According to r²SCAN+rVV10, an α-In2Se3-type monolayer of GaInSSe2 (Se-Ga-S-In-Se from the bottom) (the polar form is the one with its fourfold metal below, uniform polarization reversal at fixed lattice, starting with the fourfold metal below and sixfold above, s is the path length over all atoms) (remark: not checked against measurements) has an electrostatic potential difference at s = 2.22 Å (top vacuum minus bottom vacuum) of -0.31 V, an electrostatic potential difference at s = 2.56 Å (top vacuum minus bottom vacuum) of 0.08 V, an electrostatic potential difference at s = 2.89 Å (top vacuum minus bottom vacuum) of 0.46 V, an electrostatic potential difference at s = 3.23 Å (top vacuum minus bottom vacuum) of 0.82 V, an electrostatic potential difference at s = 3.56 Å (top vacuum minus bottom vacuum) of 1.07 V and an electrostatic potential difference at s = 3.89 Å (top vacuum minus bottom vacuum) of 1.20 V.
According to r2SCAN, interstitial O atom in the vicinity of the a-Al2O3/a-In3GaZn2O8 interface (a-Al2O3, 1.5 Å from interface 2, 2 O (q = +2) or 2 Al + 1 Ga (q = -2) neighbors, E_F at a-In3GaZn2O8 VBM, chemical potential from the O2 molecule) (remark: one site in one model; the defect moves or rebonds away from this site; its depth differs with its charge; not checked against measurements) has a formation energy of the -2 charge state of 1.78 eV.